Calculated properties

crystal	symmetry	functional	remark	formation energy per atom [eV/atom]
Mg3Y3PtSi2	P-62m	optB86b-vdW	-	-0.80
Ti2B	R3m	rev-vdW-DF2	doubtful: it includes the strain energy of another functional's geometry	-0.50